AsPTa (C2/m), (100) face, 4.0 Å thin film / DFT (r2SCAN) / E_vac − E_F: 5.23 eV